Computed values

Within vdW-DF2, O substituting for P in AgCu5P in P4/mmm (1 in 4) (remark: doubtful: it includes the strain energy of another functional's geometry) is found to have a ΔE_sub of -0.87 eV. As substituting for Sn in K2TiSnO6 in P4mm (1 in 4) was studied in PET-OMat-S (machine-learned potential), where its ΔE_sub equals -1.44 eV.